First-principles data

amorphous-phase InGaZnO4, O atom (bonded to 3 In and 1 Zn; 2.76 Å from the defect) at interstitial H (charge -1; as H on metal; nearest metals Zn at 1.7 Å, In at 1.9 Å, Zn at 2.7 Å, In at 2.9 Å and Ga at 3.3 Å) | r2SCAN meta-GGA (remark: such values missed their lab check; a learned potential made the glass; usually not the lowest form at this charge; includes a lasting rearrangement of the glass) | quadrupole coupling C_Q of ¹⁷O: 2.58 MHz | field-gradient asymmetry η: 0.40
amorphous In-Ga-Zn oxide (In:Ga:Zn = 1:1:2), O atom (bonded to 1 In and 3 Zn; 3.85 Å from the defect) at an O vacancy holding one H (charge -1; as H on metal; the missing O was bonded to 1 In and 2 Zn; nearest metals Zn at 1.9 Å, Zn at 2.3 Å, Zn at 2.9 Å, In at 2.9 Å and Zn at 3.3 Å) | LAK on r²SCAN geometries (remark: such values missed their lab check; a learned potential made the glass; it may ionize in a larger cell; metals trap two of the electrons, and in HSE06 such forms are almost never as stable as charge +1; includes a lasting rearrangement of the glass) | quadrupole coupling C_Q of ¹⁷O: -2.87 MHz
amorphous phase of In-Ga-Zn-O with 2:1:1 cation stoichiometry, O atom (bonded to 2 In and 1 Ga; to 2 In, 1 Ga and 1 Zn without the defect; 2.84 Å from the defect) at an O vacancy holding one H (charge +1; as H on metal; the missing O was bonded to 2 In, 1 Ga and 1 Zn; nearest metals In at 2.1 Å, Zn at 2.2 Å, In at 2.2 Å, Ga at 2.5 Å and Zn at 3.0 Å) | HSE06 on r²SCAN geometries (remark: such values missed their lab check; a learned potential made the glass) | quadrupole coupling C_Q of ¹⁷O: 5.07 MHz
amorphous phase of In-Ga-Zn-O with 3:1:1 cation stoichiometry, O atom (bonded to 2 In, 1 Ga and 1 Zn; 3.97 Å from the defect) at interstitial H (charge -1; as a hydroxyl; nearest metals In at 2.6 Å, In at 2.6 Å, In at 3.2 Å, Ga at 3.3 Å and Zn at 3.7 Å) | r2SCAN meta-GGA (remark: such values missed their lab check; a learned potential made the glass; metals trap two of the electrons, and in HSE06 such forms are almost never as stable as charge +1; the sign means little, as η is near 1) | quadrupole coupling C_Q of ¹⁷O: -1.86 MHz | field-gradient asymmetry η: 0.98
amorphous phase of In-Ga-Zn-O with 1:3:2 cation stoichiometry, O atom (bonded to 3 Ga; 2.51 Å from the defect) at an O vacancy holding two H (charge 0; as two H on metals; the missing O was bonded to 2 Ga and 1 Zn; nearest metals Ga at 1.7 Å, Zn at 2.0 Å, Ga at 2.0 Å, Ga at 3.1 Å and In at 3.4 Å) | r2SCAN meta-GGA (remark: such values missed their lab check; a learned potential made the glass) | quadrupole coupling C_Q of ¹⁷O: 3.71 MHz | field-gradient asymmetry η: 0.20
amorphous phase of In-Ga-Zn-O with 4:2:3 cation stoichiometry, O atom (bonded to 2 In and 1 Zn; 3.17 Å from the defect) at interstitial H (charge +1; as a hydroxyl; nearest metals Zn at 2.4 Å, In at 2.4 Å, In at 2.7 Å, In at 2.8 Å and In at 3.0 Å) | LAK on r²SCAN geometries (remark: such values missed their lab check; a learned potential made the glass) | quadrupole coupling C_Q of ¹⁷O: -5.05 MHz